Calculated properties

With r2SCAN+rVV10, we obtain for Cs<sub>2</sub>ZrBr<sub>3</sub>Cl<sub>3</sub> in P1 a cell volume per atom of 32.4 Å^3/atom.

With HSE, we obtain for InGaAlVAs<sub>4</sub> in Pm a cell volume per atom of 24.5 Å^3/atom.

Calculations on Pt4Se3S5 in P3m1 with HSE06+D3(BJ) (remark: doubtful: it relaxed to a cell whose proportions differ from the given one's by over 8%) yield a cell volume per atom of 17.7 Å^3/atom.

Calculations on Cd<sub>2</sub>Si<sub>2</sub>Bi<sub>3</sub>Sb in C2 with PBEsol+D3(BJ) yield a cell volume per atom of 30.3 Å^3/atom.

With r²SCAN, we obtain for Ti<sub>2</sub>SiO in R3m a cell volume per atom of 12.2 Å^3/atom.

With r2SCAN+rVV10, we obtain for CoNiZn<sub>2</sub> in P4/mmm a cell volume per atom of 11.3 Å^3/atom.

Calculations on Ti<sub>3</sub>In in Pm-3m with GGA-PBEsol yield a cell volume per atom of 17.4 Å^3/atom.

With HSE06+D3(BJ), we obtain for Zr<sub>3</sub>SSe<sub>5</sub> in P3m1 (-1% biaxial strain in the (0001) plane) a cell volume per atom of 23.0 Å^3/atom.

With r2SCAN+D4, we obtain for LaLuCu<sub>2</sub>O<sub>2</sub>Se<sub>2</sub> in P4mm (-1.6% uniaxial strain along [100]) a cell volume per atom of 16.6 Å^3/atom.

Calculations on Ga<sub>4</sub>AlN<sub>2</sub>As<sub>3</sub> in R3m with r²SCAN yield a cell volume per atom of 17.7 Å^3/atom.

With GGA-PBEsol, we obtain for Hf2ZrIn3 in Cmmm a cell volume per atom of 21.0 Å^3/atom.

Calculations on Y<sub>3</sub>HfCu<sub>2</sub> in P4/mmm with HSE yield a cell volume per atom of 23.2 Å^3/atom.